r2SCAN + T-matrix and Boltzmann transport run on cubic BAs, Mo_B center, charge state +1, 2 unpaired electrons, free-carrier scattering neglected, defect concentration 1 × 10²⁰ cm⁻³ (remark: this method missed its lab check on dopants that give free carriers; leaves out scattering by the defect's spin or reorientation) finished: 300 K lattice thermal conductivity with phonon MFPs boundary-limited to 20 nm = 17.0 W m-1 K-1, 300 K lattice thermal conductivity with phonon MFPs boundary-limited to 100 nm = 39.8 W m-1 K-1, 300 K lattice thermal conductivity with phonon MFPs boundary-limited to 1000 nm = 67.0 W m-1 K-1
HSE06 (partly with r2SCAN force constants) + T-matrix and Boltzmann transport run on cubic BN, P_N center, neutral charge state, defect density 1×10²⁰ cm⁻³ (remark: the same calculation in r2SCAN missed its lab check) finished: 300 K lattice thermal conductivity with phonon MFPs boundary-limited to 20 nm = 59.2 W m-1 K-1, 300 K lattice thermal conductivity with phonon MFPs boundary-limited to 100 nm = 155 W m-1 K-1, 300 K lattice thermal conductivity with phonon MFPs boundary-limited to 1000 nm = 333 W m-1 K-1
r2SCAN + T-matrix and Boltzmann transport run on GaAs, Zn_Ga center, 1E20 defects/cc, defect charge -1, free-carrier scattering off (remark: this method missed its lab check on dopants that give free carriers; the change in the bonds probably reaches beyond the atoms calculated) finished: lattice thermal conductivity at 300 K with defect scattering from the mass difference only = 42.5 W m-1 K-1
PBEsol (partly with r2SCAN force constants) + T-matrix and Boltzmann transport run on AlN, Sb_Al center, charge state -2, free-carrier scattering neglected, directionally averaged (remark: the same calculation in r2SCAN missed its lab check on dopants that give free carriers; the defect's scattering is probably a little low; from a small supercell, whose images affect the defect strongly) finished: phononic thermal conductivity at 300 K with 1 × 10¹⁷ defects per cubic centimeter = 310 W m-1 K-1, κph (T = 300 K, n_def = 1 × 10¹⁸ cm⁻³) = 288 W m-1 K-1, lattice thermal conductivity at 300 K for a defect concentration of 1 × 10¹⁹ cm⁻³ = 196 W m-1 K-1, κL at 300 K with 1 × 10²⁰ defects/cm³ = 72.7 W m-1 K-1
r2SCAN + T-matrix and Boltzmann transport run on 4H-SiC [P63mc], Sc on C's site, 4H polytype, hexagonal (h) C site, charge +1, Sc relaxed off the site, like an interstitial beside a vacancy, no free-carrier scattering, averaged over directions (remark: this method missed its lab check on dopants that give free carriers; the defect's scattering is probably a little low) finished: phononic thermal conductivity at 300 K with 1 × 10¹⁷ defects per cubic centimeter = 427 W m-1 K-1, κph (T = 300 K, n_def = 1 × 10¹⁸ cm⁻³) = 413 W m-1 K-1, lattice thermal conductivity at 300 K for a defect concentration of 1 × 10¹⁹ cm⁻³ = 331 W m-1 K-1, κL at 300 K with 1 × 10²⁰ defects/cm³ = 175 W m-1 K-1
PBEsol (partly with r2SCAN force constants) + T-matrix and Boltzmann transport run on ZnO, Cd_Zn center, neutral charge state, defect density 1×10²⁰ cm⁻³ (remark: the same calculation in r2SCAN missed its lab check) finished: lattice thermal conductivity perpendicular to the c axis at 300 K = 31.7 W m-1 K-1, c-axis lattice thermal conductivity κL at 300 K = 35.5 W m-1 K-1
HSE06 (partly with r2SCAN force constants) + T-matrix and Boltzmann transport run on ZnInGaO₄ [R3m], Co_In center, 1 × 10²⁰ neutral defects per cm³, ordered configuration, averaged over crystal directions (remark: the same calculation in r2SCAN missed its lab check; the real, disordered material conducts heat much less well) finished: 300 K lattice thermal conductivity with phonon MFPs boundary-limited to 20 nm = 5.50 W m-1 K-1, 300 K lattice thermal conductivity with phonon MFPs boundary-limited to 100 nm = 9.84 W m-1 K-1, 300 K lattice thermal conductivity with phonon MFPs boundary-limited to 1000 nm = 16.8 W m-1 K-1
r2SCAN + T-matrix and Boltzmann transport run on GaN, Mo_Ga center, 1E20 defects/cc, defect charge +3, free-carrier scattering off (remark: this method missed its lab check on dopants that give free carriers; the defect's scattering is probably a little low) finished: lattice thermal conductivity perpendicular to the c axis at 300 K = 128 W m-1 K-1, c-axis lattice thermal conductivity κL at 300 K = 116 W m-1 K-1
HSE06 (partly with r2SCAN force constants) + T-matrix and Boltzmann transport run on InAs, P_As center, uncharged (remark: the same calculation in r2SCAN missed its lab check) finished: phononic thermal conductivity at 300 K with 1 × 10¹⁷ defects per cubic centimeter = 27.3 W m-1 K-1, κph (T = 300 K, n_def = 1 × 10¹⁸ cm⁻³) = 27.2 W m-1 K-1, lattice thermal conductivity at 300 K for a defect concentration of 1 × 10¹⁹ cm⁻³ = 27.0 W m-1 K-1, κL at 300 K with 1 × 10²⁰ defects/cm³ = 24.8 W m-1 K-1, lattice thermal conductivity at 300 K for a defect concentration of 1 × 10²¹ cm⁻³ = 16.8 W m-1 K-1
r2SCAN + T-matrix and Boltzmann transport run on zinc-blende AlP [F4̄3m], phosphorus vacancies, 1E20 defects/cc, defect charge +3, free-carrier scattering off (remark: this method missed its lab check on dopants that give free carriers; the defect's scattering is probably a little low; a lower structure may have been missed; this charge state may not be the stable one) finished: 300 K lattice thermal conductivity with phonon MFPs boundary-limited to 20 nm = 8.95 W m-1 K-1, 300 K lattice thermal conductivity with phonon MFPs boundary-limited to 100 nm = 15.5 W m-1 K-1, 300 K lattice thermal conductivity with phonon MFPs boundary-limited to 1000 nm = 24.0 W m-1 K-1
r2SCAN + T-matrix and Boltzmann transport run on α-Al2O3 [R-3c], Er on Al's site, neutral, 1e20 defects/cm³, averaged over directions (remark: this method missed its lab check; may not be converged in the phonon mesh) finished: 300 K lattice thermal conductivity with phonon MFPs boundary-limited to 20 nm = 10.9 W m-1 K-1, 300 K lattice thermal conductivity with phonon MFPs boundary-limited to 100 nm = 16.3 W m-1 K-1, 300 K lattice thermal conductivity with phonon MFPs boundary-limited to 1000 nm = 22.0 W m-1 K-1
PBEsol (partly with r2SCAN force constants) + T-matrix and Boltzmann transport run on rutile GeO₂, In_Ge center, charge state -1, free-carrier scattering neglected, directionally averaged (remark: the same calculation in r2SCAN missed its lab check on dopants that give free carriers; the defect's scattering is probably a little low) finished: phononic thermal conductivity at 300 K with 1 × 10¹⁷ defects per cubic centimeter = 44.9 W m-1 K-1, κph (T = 300 K, n_def = 1 × 10¹⁸ cm⁻³) = 44.8 W m-1 K-1, lattice thermal conductivity at 300 K for a defect concentration of 1 × 10¹⁹ cm⁻³ = 43.3 W m-1 K-1, κL at 300 K with 1 × 10²⁰ defects/cm³ = 35.4 W m-1 K-1, lattice thermal conductivity at 300 K for a defect concentration of 1 × 10²¹ cm⁻³ = 18.9 W m-1 K-1
PBEsol (partly with r2SCAN force constants) + T-matrix and Boltzmann transport run on monoclinic HfO₂ [P2₁/c], H_O center, O site with CN = 3, q = +1, defect conc. 1E20/cm3, excl. free-carrier scattering, direction-averaged (remark: the same calculation in r2SCAN missed its lab check on dopants that give free carriers; the defect's scattering is probably a little low; the host's anharmonic force constants fit less well than usual) finished: lattice thermal conductivity κL at 300 K including only the force-constant perturbation of the defect = 12.1 W m-1 K-1
PBEsol (partly with r2SCAN force constants) + T-matrix and Boltzmann transport run on Si, O_Si center, charge state 0, optimized geometry with off-center O, similar to an interstitial-vacancy complex (remark: the same calculation in r2SCAN missed its lab check; from a small supercell, whose images affect the defect strongly) finished: phononic thermal conductivity at 300 K with 1 × 10¹⁷ defects per cubic centimeter = 129 W m-1 K-1, κph (T = 300 K, n_def = 1 × 10¹⁸ cm⁻³) = 120 W m-1 K-1, lattice thermal conductivity at 300 K for a defect concentration of 1 × 10¹⁹ cm⁻³ = 90.2 W m-1 K-1, κL at 300 K with 1 × 10²⁰ defects/cm³ = 40.7 W m-1 K-1
HSE06 (partly with r2SCAN force constants) + T-matrix and Boltzmann transport run on β-Ga2O3 [C2/m], P on O's site, threefold (two tetrahedral Ga neighbors) O site, charge -1, P relaxed off the site, no free-carrier scattering, 1e20 defects/cm³, axes b < c < a (remark: the same calculation in r2SCAN missed its lab check on dopants that give free carriers; the defect's scattering is probably a little low) finished: κL along a at 300 K = 10.0 W m-1 K-1, κL along b at 300 K = 15.0 W m-1 K-1, lattice thermal conductivity κL along c* at 300 K = 13.3 W m-1 K-1
PBEsol (partly with r2SCAN force constants) + T-matrix and Boltzmann transport run on InN, F_N center, charge state +2, free-carrier scattering neglected, defect concentration 1 × 10²⁰ cm⁻³, directionally averaged (remark: the same calculation in r2SCAN missed its lab check on dopants that give free carriers; the host's gap nearly or wholly closes in this functional) finished: lattice thermal conductivity at 300 K with defect scattering from the mass difference only = 112 W m-1 K-1